DFT results

Crystal; Symmetry; Functional; Volume [Å³ per atom]
Ag2Al2TeSe3; C2; HSE; 26.2